First-principles data

When Sb on B's site in BN (space group F-43m) (charge +1, 1 unpaired electron, no free-carrier scattering, 1e20 defects/cm³) is calculated with HSE06 (partly with r²SCAN force constants) + T-matrix and Boltzmann transport (remark: the same calculation in r2SCAN missed its lab check on dopants that give free carriers; the defect's scattering is probably a little low; leaves out scattering by the defect's spin or reorientation; from a small supercell, whose images affect the defect strongly), the lattice thermal conductivity (T = 300 K, boundary mean free path Λ_b = 20 nm) is 54.8 W/(m·K), the lattice thermal conductivity (T = 300 K, boundary mean free path Λ_b = 100 nm) is 125 W/(m·K) and the lattice thermal conductivity (T = 300 K, boundary mean free path Λ_b = 1000 nm) is 197 W/(m·K). We ran r²SCAN+rVV10 on (Zn, Mo)-codoped w-AlN with Zn on 12.5% and Mo on 4.17% of cation sites (fully relaxed Al40Zn6Mo2N48 supercell, one special quasi-random structure) and found that its Bader charge of Al (average) is 2.50 e, its Bader charge of Zn (average) is 1.10 e, its Bader charge of Mo (average) is 2.26 e and its Bader charge of N (average) is -2.31 e.